Within r2SCAN+rVV10, the reaction Al(Me2amd)2* + F* → Al vacancy + AlF(Me2amd)2(g) (Me2amd = N,N'-dimethylacetamidinate) at a top Al atom (originally bonded to 6 F) on α-AlF3(01-12) at its sixfold site (1.92 nm² cell) (remark: not checked against measurements; a state may be metastable) is found to have a desorption energy (E_des) of the etch product of 5.22 eV.
The reaction Zr(acnac)* + 3 F* → Zr vacancy + ZrF3(acnac)(g) (acnac = 4-iminopent-2-en-2-olate) at a top Zr atom (originally bonded to 6 F; already out on the surface, 6.4 Å from its lattice site) on fluorinated monoclinic ZrO₂(1̄11) surface at a F coverage of 18.0 nm⁻² (with surface reconstruction, 1.33 nm² surface cell) was studied in r2SCAN+rVV10 (remark: not checked against measurements; includes a rearrangement of the surface; the surface has many rebuilt forms, and lower ones may exist; the surface is metastable, as it has a lower form), where its desorption energy (E_des) of the etch product equals 3.34 eV.